Calculated properties

Formula  Symmetry  Method  Result  lab value
Cd8Si8Sb15S  C2  HSEsol  computed band gap 0.00 eV  -
tetragonal Zr5Si4  P41212, no. 92  r²SCAN  formation energy per atom -0.95 eV/atom  formation enthalpy -195.3 kcal/mol (298 K)